First-principles data

Si-O bond of Si(OH)2-O in the Si(OH)2O(SiH2O)4 ring broken by aqueous H2F3⁻, as a cluster model of SiO2, associative attack at 1 molar etchant, with 3 more water molecules included explicitly by r2SCAN-D4/SMD//B3LYP-D4 (remark: this method missed its lab check; the change with temperature is unreliable) => common logarithm of the transition-state theory (TST) rate per bond per second in 1 molar etchant at 80 °C 6.7
Si-N cleavage by aqueous HF/HCl in a Si(CH3)3-NHSiH3 cluster representing SiCN, 1 M pre-complexed etchant, +3 explicit H2O, direct reaction, no adduct formed by LC-ωPBE-D3(BJ)/SMD//B3LYP-D4 (remark: this method missed its lab check; the change with temperature is unreliable; ωB97M-V's Si-N barriers are far below those from measured etch rates) => per-bond log10 TST rate (rate in s⁻¹) for 1 M preassociated etchant at T = 80 °C 6.8
aqueous Hf–N bond cleavage by HF and H3O⁺ in the Hf(OH)3-NHHf(OH)3 cluster model of an oxidized hafnium nitride surface, 3 additional explicit water molecules, 1 M preassociated etchant, incoming ligand binds to the metal first by LC-ωPBE-D3(BJ)/SMD//B3LYP-D4 (remark: this method missed its lab check; the metal has fewer neighbors than in many solids, so may react far more easily than its film; the metal may hold too few waters; ωB97M-V's barriers on metals are below measured ones; forms with a further bridge, which can be much lower, were left out) => per-bond log10 TST rate (rate in s⁻¹) for 1 M preassociated etchant at T = 25 °C 1.6
OH⁻ attack on the Si-O bond of Si(OH)3-OH in water, associative attack at 1 molar etchant, with 4 more water molecules included explicitly by PBE0-D3(BJ)/SMD//B3LYP-D4 (remark: this method missed its lab check; the change with temperature is unreliable) => common logarithm of the transition-state theory (TST) rate per bond per second in 1 molar etchant at 80 °C 4.8